We ran DFT-r2SCAN on monoclinic Y4PdSe2S [#10] and found that its imaginary part of the interband dielectric function at 0.5 eV is 43, its imaginary part of the interband dielectric function at 0.75 eV is 32, its imaginary part of the interband dielectric function at 1 eV is 21, its imaginary part of the interband dielectric function at 1.25 eV is 12, its imaginary part of the interband dielectric function at 1.5 eV is 8.3 and its imaginary part of the interband dielectric function at 2 eV is 7.2.
We ran DFT-r2SCAN on Zr4AuInN2 [P-6m2] and found that its imaginary part of the interband dielectric function at 0.5 eV is 23, its imaginary part of the interband dielectric function at 0.75 eV is 32, its imaginary part of the interband dielectric function at 1 eV is 36, its imaginary part of the interband dielectric function at 1.25 eV is 39, its imaginary part of the interband dielectric function at 1.5 eV is 32 and its imaginary part of the interband dielectric function at 2 eV is 18.
When TaNbC2 [R-3m] is calculated with DFT-r2SCAN, the imaginary part of the interband dielectric function at 3 eV is 7.1 and the imaginary part of the interband dielectric function at 5 eV is 13.
When CuSc6Se5 [C2/m] is calculated with DFT-r2SCAN, the imaginary part of the interband dielectric function at 0.5 eV is 31, the imaginary part of the interband dielectric function at 0.75 eV is 29, the imaginary part of the interband dielectric function at 1 eV is 25, the imaginary part of the interband dielectric function at 1.25 eV is 18, the imaginary part of the interband dielectric function at 1.5 eV is 13 and the imaginary part of the interband dielectric function at 2 eV is 7.3.
When orthorhombic CaMgSi2 [#62] is calculated with DFT-r2SCAN, the imaginary part of the interband dielectric function at 3 eV is 17 and the imaginary part of the interband dielectric function at 5 eV is 7.4.
When Cu2SnS3 [Cc] is calculated with DFT-r2SCAN, the imaginary part of the interband dielectric function at 0.5 eV is 5.1, the imaginary part of the interband dielectric function at 0.75 eV is 6.2, the imaginary part of the interband dielectric function at 1 eV is 6.8, the imaginary part of the interband dielectric function at 1.25 eV is 7.6, the imaginary part of the interband dielectric function at 1.5 eV is 7.2 and the imaginary part of the interband dielectric function at 2 eV is 5.9.
When orthorhombic Hf2AgC [#63] is calculated with DFT-r2SCAN, the imaginary part of the interband dielectric function at 0.5 eV is 47, the imaginary part of the interband dielectric function at 0.75 eV is 38, the imaginary part of the interband dielectric function at 1 eV is 29, the imaginary part of the interband dielectric function at 1.25 eV is 23, the imaginary part of the interband dielectric function at 1.5 eV is 19 and the imaginary part of the interband dielectric function at 2 eV is 18.
When monoclinic Y4GePS2 [#10] is calculated with DFT-r2SCAN, the imaginary part of the interband dielectric function at 0.5 eV is 3.9, the imaginary part of the interband dielectric function at 0.75 eV is 1.7, the imaginary part of the interband dielectric function at 1 eV is 2.4, the imaginary part of the interband dielectric function at 1.25 eV is 3.3, the imaginary part of the interband dielectric function at 1.5 eV is 6.3 and the imaginary part of the interband dielectric function at 2 eV is 7.4.
When monoclinic Y6SbAs2P3 [#12] is calculated with DFT-r2SCAN, the imaginary part of the interband dielectric function at 0.5 eV is 3.1, the imaginary part of the interband dielectric function at 0.75 eV is 1.7, the imaginary part of the interband dielectric function at 1 eV is 7.3, the imaginary part of the interband dielectric function at 1.25 eV is 11, the imaginary part of the interband dielectric function at 1.5 eV is 12 and the imaginary part of the interband dielectric function at 2 eV is 9.8.
When ScMgAl2 [Cmcm] is calculated with DFT-r2SCAN, the imaginary part of the interband dielectric function at 3 eV is 18 and the imaginary part of the interband dielectric function at 5 eV is 8.8.
We ran DFT-r2SCAN on YWC2 [Pnma] and found that its imaginary part of the interband dielectric function at 0.5 eV is 53, its imaginary part of the interband dielectric function at 0.75 eV is 38, its imaginary part of the interband dielectric function at 1 eV is 21, its imaginary part of the interband dielectric function at 1.25 eV is 12, its imaginary part of the interband dielectric function at 1.5 eV is 13 and its imaginary part of the interband dielectric function at 2 eV is 18.
We ran DFT-r2SCAN on BaEu2PtO5 [P-4b2] and found that its imaginary part of the interband dielectric function at 0.5 eV is 13, its imaginary part of the interband dielectric function at 0.75 eV is 5.3, its imaginary part of the interband dielectric function at 1 eV is 2.7, its imaginary part of the interband dielectric function at 1.25 eV is 2.1, its imaginary part of the interband dielectric function at 1.5 eV is 1.2 and its imaginary part of the interband dielectric function at 2 eV is 0.74.
We ran DFT-r2SCAN on tetragonal La3Sn [#139] and found that its imaginary part of the interband dielectric function at 0.5 eV is 94, its imaginary part of the interband dielectric function at 0.75 eV is 50, its imaginary part of the interband dielectric function at 1 eV is 37, its imaginary part of the interband dielectric function at 1.25 eV is 36, its imaginary part of the interband dielectric function at 1.5 eV is 33 and its imaginary part of the interband dielectric function at 2 eV is 18.
When hexagonal Hf4InGeC2 [#187] is calculated with DFT-r2SCAN, the imaginary part of the interband dielectric function at 0.5 eV is 29, the imaginary part of the interband dielectric function at 0.75 eV is 24, the imaginary part of the interband dielectric function at 1 eV is 30, the imaginary part of the interband dielectric function at 1.25 eV is 28, the imaginary part of the interband dielectric function at 1.5 eV is 24 and the imaginary part of the interband dielectric function at 2 eV is 16.
We ran DFT-r2SCAN on C40 VGe2 [#181] and found that its imaginary part of the interband dielectric function at 0.5 eV is 34, its imaginary part of the interband dielectric function at 0.75 eV is 20, its imaginary part of the interband dielectric function at 1 eV is 23, its imaginary part of the interband dielectric function at 1.25 eV is 30, its imaginary part of the interband dielectric function at 1.5 eV is 30 and its imaginary part of the interband dielectric function at 2 eV is 27.
We ran DFT-r2SCAN on Ca5ScZn6 [Cmmm] and found that its imaginary part of the interband dielectric function at 0.5 eV is 64, its imaginary part of the interband dielectric function at 0.75 eV is 37, its imaginary part of the interband dielectric function at 1 eV is 18, its imaginary part of the interband dielectric function at 1.25 eV is 12, its imaginary part of the interband dielectric function at 1.5 eV is 9.3 and its imaginary part of the interband dielectric function at 2 eV is 9.2.
When orthorhombic BaPtGa4 [#63] is calculated with DFT-r2SCAN, the imaginary part of the interband dielectric function at 3 eV is 8.9 and the imaginary part of the interband dielectric function at 5 eV is 5.5.
When YAgZnIn [F-43m] is calculated with DFT-r2SCAN, the imaginary part of the interband dielectric function at 3 eV is 13 and the imaginary part of the interband dielectric function at 5 eV is 6.0.
When monoclinic AgTeSe3 [#12] is calculated with r2SCAN+rVV10, the imaginary part of the interband dielectric function at 3 eV is 11 and the imaginary part of the interband dielectric function at 5 eV is 5.6.
We ran DFT-r2SCAN on hexagonal CaLaAl [#194] and found that its imaginary part of the interband dielectric function at 0.5 eV is 30, its imaginary part of the interband dielectric function at 0.75 eV is 25, its imaginary part of the interband dielectric function at 1 eV is 30, its imaginary part of the interband dielectric function at 1.25 eV is 43, its imaginary part of the interband dielectric function at 1.5 eV is 26 and its imaginary part of the interband dielectric function at 2 eV is 21.
We ran DFT-r2SCAN on Pd2Pt3Ga2 [C2/m] and found that its imaginary part of the interband dielectric function at 0.5 eV is 57, its imaginary part of the interband dielectric function at 0.75 eV is 47, its imaginary part of the interband dielectric function at 1 eV is 32, its imaginary part of the interband dielectric function at 1.25 eV is 27, its imaginary part of the interband dielectric function at 1.5 eV is 27 and its imaginary part of the interband dielectric function at 2 eV is 21.
We ran DFT-r2SCAN on orthorhombic Mg6GaBi [#38] and found that its imaginary part of the interband dielectric function at 3 eV is 7.4 and its imaginary part of the interband dielectric function at 5 eV is 1.6.
We ran DFT-r2SCAN on tetragonal RhPt2Zn [#123] and found that its imaginary part of the interband dielectric function at 0.5 eV is 116, its imaginary part of the interband dielectric function at 0.75 eV is 88, its imaginary part of the interband dielectric function at 1 eV is 51, its imaginary part of the interband dielectric function at 1.25 eV is 33, its imaginary part of the interband dielectric function at 1.5 eV is 28 and its imaginary part of the interband dielectric function at 2 eV is 25.
We ran r2SCAN+rVV10 on Y4SbTeSe2 [P2/m] and found that its imaginary part of the interband dielectric function at 0.5 eV is 46, its imaginary part of the interband dielectric function at 0.75 eV is 14, its imaginary part of the interband dielectric function at 1 eV is 24, its imaginary part of the interband dielectric function at 1.25 eV is 11, its imaginary part of the interband dielectric function at 1.5 eV is 6.3 and its imaginary part of the interband dielectric function at 2 eV is 4.6.